Calculations on Ti randomly substituted for Ni in NiSi (nickel monosilicide) in Pnma (3.1 per 100 lattice sites, or 6% of the Ni sites) with r2SCAN on PBEsol geometries yield a Fermi-level DOS per atom of 0.32 states/(eV atom). Calculations on a substrate-free layer, 0.73 nm thick, parallel to the (100) plane of PtAl in P213 (6 atomic layers, both faces Al/Pt-terminated and cut 0.92 Å above the next Al/Pt layer, with 4.2 H atoms/nm² adsorbed in an ordered layer on the top face) with r2SCAN yield a N(E_F) per atom of the conductor of 0.269 states/(eV atom). Calculations on randomly placed Sb atoms on Ir sites in Ir in Fm-3m (2.9 per 100 lattice sites) with r2SCAN on PBEsol geometries yield a Fermi-level DOS per atom of 0.85 states/(eV atom). Calculations on Zr randomly substituted for Al in Zr4Al3 in P6/mmm (6.2 per 100 lattice sites, or 14% of the Al sites) with r2SCAN on PBEsol geometries yield a Fermi-level DOS per atom of 0.71 states/(eV atom). Calculations on randomly distributed C interstitials in CoSi2 (cobalt disilicide) in Fm-3m (2.9 per 100 lattice sites, begun on the site that a learned potential chose) with PBEsol (remark: the interstitials may not be on their most stable site; not fully relaxed) yield a Fermi-level DOS per atom of 0.26 states/(eV atom). With RPBE on rescaled r2SCAN geometries, we obtain for a freestanding [001]-oriented nanowire, 0.86 nm in diameter, of PdSi (palladium monosilicide) in Pnma (24 atoms per repeat, as Pd12Si12) (remark: partly reconstructed from the ideal cut) a Fermi-level DOS per atom of 0.380 states/(eV atom). Calculations on a freestanding [001]-oriented nanowire, 0.98 nm in diameter, of Ta2Si (ditantalum silicide) in I4/mcm (24 atoms per repeat, as Ta16Si8) with r2SCAN (remark: partly reconstructed from the ideal cut; magnetic here, unlike the bulk, perhaps spuriously; functionals differ widely on its moments) yield a Fermi-level DOS per atom of 0.493 states/(eV atom). Calculations on a substrate-free layer, 0.63 nm thick, parallel to the (10-11) plane of Re (rhenium) in P63/mmc (6 atomic layers, both faces Re-terminated and cut 0.35 Å above the next layer) with PBEsol + non-self-consistent spin-orbit coupling on rescaled r2SCAN geometries yield a Fermi-level DOS per atom of 1.19 states/(eV atom). With PBEsol on rescaled r2SCAN geometries, we obtain for a substrate-free layer, 0.88 nm thick, parallel to the (100) plane of TaN (tantalum nitride) in Fm-3m (4 atomic layers) a Fermi-level DOS per atom of 0.403 states/(eV atom). Calculations on Zr randomly substituted for Sc in Al3Sc (scandium trialuminide) in Pm-3m (2.9 per 100 lattice sites, or 12% of the Sc sites) with PBEsol yield a Fermi-level DOS per atom of 0.32 states/(eV atom). Calculations on anti-site disordering in ScAl in Pm-3m (long-range order parameter 0.00, where 1 is ordered and 0 random, begun with parallel moments) with PBEsol (remark: the lattice partly rebuilt itself on relaxing; a cell changed shape, which a film might not allow; relaxed without spin) yield a Fermi-level DOS per atom of 0.90 states/(eV atom) and a per-atom energy increase over the pristine crystal of 0.205 eV atom⁻¹. Calculations on a substrate-free layer, 1.09 nm thick, parallel to the (111) plane of Nb3Al (triniobium aluminide) in Pm-3n (15 atomic layers, both faces Al-terminated) with PBEsol + non-self-consistent spin-orbit coupling on rescaled r2SCAN geometries yield a Fermi-level DOS per atom of 0.902 states/(eV atom).